First-principles data

According to optB88-vdW//rev-vdW-DF2, the reaction Zr(CH3)2Cp2* → Zr(CH2)(CH3)Cp2* + H* on Si-terminated ZrSi2(021) (axes c < a < b) (remark: this method puts whole depositions too far uphill) has a reaction energy (each species adsorbed separately) of -0.93 eV.

According to r²SCAN+rVV10//rev-vdW-DF2, the dissociation step *CHC(C)CC → *CCCC + *CH on the (110) facet of RuAl terminated by both Al and Ru (remark: not checked against measurements; the slab's lower magnetic state isn't used) has a reaction energy (each species adsorbed separately) of -1.00 eV.

At the r²SCAN+rVV10//rev-vdW-DF2 level, the elementary step Cu(CH3CH(CH2)CH3)* -> Cu* + CH3CH(CH2)CH3* over Al/Cu-terminated η2-CuAl(001), axis setting b < c < a (remark: this method puts whole depositions too far uphill) shows a reaction energy (each species adsorbed separately) of 0.28 eV.

At the rev-vdW-DF2 level, the splitting of surface-bound HI into hydrogen and iodine adatoms on the (111) face of iridium already carrying 2.9 PF3 per square nanometer (lateral cell area: 1.03 nm²) (remark: not checked against measurements) shows a reaction energy (each species adsorbed separately) of -1.64 eV.